{"formula": "PdAg2", "sg": "#71", "xc": "DFT (PBE)", "lattice constant a [angstrom]": 2.903, "b-axis lattice constant [angstrom]": 4.031, "lattice parameter c [angstrom]": 8.637, "crystal density [g/cc]": 10.59, "mean nearest-neighbor separation [angstrom]": 2.855, "closest atom–atom distance [angstrom]": 2.851}
{"formula": "ordered In0.5Ga0.5Se", "sg": "#187", "case": "substitutional Ge on the Ga site (GeGa), 12.5% Ge doping", "xc": "PBE+D3(BJ)", "lattice constant a [angstrom]": 3.917, "lattice parameter c [angstrom]": 16.30, "average nearest-neighbor distance at the 4-coordinate dopant site [angstrom]": 2.569, "relative change in mean atomic volume [%]": 0.736}
{"formula": "WMoAl10", "sg": "P312", "xc": "DFT (PBE)", "lattice constant a [angstrom]": 4.913, "lattice parameter c [angstrom]": 8.881}
{"formula": "ordered Hf0.25Ti0.75O2", "sg": "#10", "xc": "DFT (PBEsol)", "lattice constant a [angstrom]": 4.639, "b-axis lattice constant [angstrom]": 3.019, "lattice parameter c [angstrom]": 9.287}
{"formula": "Ga4NPAs2", "sg": "I-4", "case": "C substituting for N, 1 in 4", "xc": "DFT (PBEsol)", "lattice constant a [angstrom]": 5.315, "lattice parameter c [angstrom]": 10.57, "average nearest-neighbor distance at the 4-coordinate dopant site [angstrom]": 1.986, "relative change in mean atomic volume [%]": 0.350}
{"formula": "MoVS4", "sg": "#51", "xc": "PBE+D3(BJ)", "lattice constant a [angstrom]": 11.73, "b-axis lattice constant [angstrom]": 3.142, "lattice parameter c [angstrom]": 5.455, "crystal density [g/cc]": 4.544, "mean nearest-neighbor separation [angstrom]": 2.350, "mean interlayer distance [angstrom]": 5.867}
{"formula": "TiSnO4", "sg": "#216", "xc": "DFT (PBEsol)", "lattice constant a [angstrom]": 8.608}
{"formula": "BaTiO3", "sg": "Cmm2", "case": "under +2.4% of biaxial strain in the (110) plane", "xc": "DFT (PBE)", "lattice constant a [angstrom]": 5.574, "b-axis lattice constant [angstrom]": 5.771, "lattice parameter c [angstrom]": 4.304}
{"formula": "W2Mo", "sg": "#69", "xc": "DFT (PBEsol)", "lattice constant a [angstrom]": 3.146, "b-axis lattice constant [angstrom]": 4.454, "lattice parameter c [angstrom]": 13.36, "crystal density [g/cc]": 16.45, "mean nearest-neighbor separation [angstrom]": 2.723, "closest atom–atom distance [angstrom]": 2.723}
{"formula": "ordered In0.75Ga0.25Se", "case": "freestanding sheet", "xc": "DFT (PBE)", "lattice constant a [angstrom]": 4.001, "b-axis lattice constant [angstrom]": 6.945, "mean nearest-neighbor separation [angstrom]": 2.607, "vertical height h between the lowest and highest atoms [angstrom]": 5.358, "average distance between In and its 4 nearest neighbours [angstrom]": 2.688}
{"formula": "Tl2SiF6", "sg": "Fm-3m", "xc": "DFT (PBEsol)", "lattice constant a [angstrom]": 8.398, "expt.": "a = 8.6 Å (J1_1 (K2PtCl6 type), diffraction)"}
{"formula": "Li2MnCoAs2", "sg": "#115", "case": "substitutional Sn on the As site (SnAs), 25% Sn doping", "xc": "DFT (PBE)", "remark": "doubtful", "lattice constant a [angstrom]": 3.858, "lattice parameter c [angstrom]": 6.386, "average nearest-neighbor distance at the 9-coordinate dopant site [angstrom]": 2.689, "relative change in mean atomic volume [%]": 5.333}
{"formula": "TaNbO5", "sg": "P2/m", "case": "As substituting for O (site 5 of 6), 10% As", "xc": "r2SCAN meta-GGA", "remark": "doubtful", "lattice constant a [angstrom]": 5.574, "relative change in mean atomic volume [%]": 2.649}
{"formula": "ordered Sn0.125Si0.875C", "sg": "#160", "case": "substitutional Ga on the Si site (GaSi) (site 5 of 7), 4.76% Ga doping", "xc": "DFT (PBE)", "lattice constant a [angstrom]": 3.162, "lattice parameter c [angstrom]": 62.48, "average nearest-neighbor distance at the 4-coordinate dopant site [angstrom]": 2.020, "relative change in mean atomic volume [%]": 0.759}
{"formula": "1T-TiSe2", "case": "-3.6% biaxial strain in the (0001) plane", "xc": "PBE+D3(BJ)", "lattice constant a [angstrom]": 3.357, "lattice parameter c [angstrom]": 5.980, "expt.": "unstrained TiSe2 (hexagonal, P-3m1): a = 3.54, c = 6.007 Å"}
{"formula": "spinel ZnCr2O4", "xc": "DFT (PBEsol)", "remark": "not the ground state", "lattice constant a [angstrom]": 8.310, "expt.": "a = 8.352 Å (zincochromite, spinel type)"}
{"formula": "HfZr2S6", "sg": "C2/m", "xc": "PBE+D3(BJ)", "lattice constant a [angstrom]": 13.05, "b-axis lattice constant [angstrom]": 3.623, "lattice parameter c [angstrom]": 8.487, "crystal density [g/cc]": 4.713, "mean nearest-neighbor separation [angstrom]": 2.546, "conventional unit cell angle β [deg]": 103.6}
{"formula": "TaMoS3Se", "sg": "#156", "case": "substitutional Nb on the Mo site (NbMo), 1/4 substitution", "xc": "PBE+D3(BJ)", "lattice constant a [angstrom]": 3.281, "lattice parameter c [angstrom]": 12.12, "average nearest-neighbor distance at the 6-coordinate dopant site [angstrom]": 2.458, "relative change in mean atomic volume [%]": 0.899}
{"formula": "Ni2GeSi", "sg": "Pmc21", "xc": "DFT (PBEsol)", "lattice constant a [angstrom]": 3.428, "b-axis lattice constant [angstrom]": 5.628, "lattice parameter c [angstrom]": 5.182, "crystal density [g/cc]": 7.245, "mean nearest-neighbor separation [angstrom]": 2.293, "closest atom–atom distance [angstrom]": 2.269}
{"formula": "Ba2ZrTiO6", "sg": "#225", "case": "substitutional Pb on the Ba site (PbBa), 1/8 substitution", "xc": "DFT (PBEsol)", "lattice constant a [angstrom]": 8.135, "average nearest-neighbor distance at the 12-coordinate dopant site [angstrom]": 2.873, "relative change in mean atomic volume [%]": -0.403}
{"formula": "CsCl", "sg": "Cmmm", "case": "S substituting for Cl, under -3% of biaxial strain in the (110) plane, 6.25% S", "xc": "DFT-LDA", "lattice constant a [angstrom]": 5.453, "b-axis lattice constant [angstrom]": 5.767, "lattice parameter c [angstrom]": 3.856, "average nearest-neighbor distance at the 14-coordinate dopant site [angstrom]": 3.638, "relative change in mean atomic volume [%]": 0.468}
{"formula": "In4AlP3As2", "sg": "#8", "xc": "DFT-LDA", "lattice constant a [angstrom]": 7.132, "b-axis lattice constant [angstrom]": 4.133, "lattice parameter c [angstrom]": 17.01, "crystal density [g/cc]": 4.875, "mean nearest-neighbor separation [angstrom]": 2.503, "average distance between As and its 4 nearest neighbours [angstrom]": 2.555}
{"formula": "TiNbCo6", "sg": "#123", "xc": "r2SCAN meta-GGA", "lattice constant a [angstrom]": 3.575, "lattice parameter c [angstrom]": 7.133}
{"formula": "ordered In0.75Ga0.25P", "sg": "#8", "xc": "DFT (PBE)", "lattice constant a [angstrom]": 15.32, "b-axis lattice constant [angstrom]": 4.124, "lattice parameter c [angstrom]": 7.147}